monoclinic SnTiO3 (space group P2_1/m) / DFT (PBEsol) (remark: doubtful) / conduction-band effective mass 3.65 m0
monoclinic MgPbS2 (space group C2/m) / DFT (r2SCAN) / conduction-band effective mass 0.32 m0